Computed values

With DFT (r2SCAN), we obtain for Hf3Zn3Al (space group Imm2) a computed band gap of 0.0 eV.
Calculations on Cd2Ge2As3P (space group C2) with hybrid DFT (HSE06) yield a computed band gap of 0.8 eV.
With hybrid DFT (HSE06), we obtain for Fr2CaBr2Cl2 (space group I4/mmm) a computed band gap of 5.7 eV.
Calculations on BiAlO3 (space group R3m) with GW (G0W0 from r²SCAN) yield a computed band gap of 4.3 eV.